We ran HSE06 on a nanosheet of SnPt3S2Se6 (remark: doubtful) and found that its ionization potential is 6.1 eV.
We ran optB88-vdW on a SrHN(110) slab (#107) (film thickness 10.6 Å) and found that its ionization potential is 2.3 eV.